First-principles data

## ordered Mg0.125Zn0.875Se (space group #216), Hf-on-Zn substitution (HfZn), ordered alloy, Wyckoff position 4b, coordinated by 4 Se at an average distance of 2.47 Å
HSE06 results
nearest-neighbour Hf–Se distance, charge state +2: 2.52 angstrom
off-centre displacement of the Hf atom at charge +2: 0.03 angstrom
nearest-neighbour Hf–Se distance, charge state +1: 2.58 angstrom
off-centre displacement of the Hf atom at charge +1: 0.01 angstrom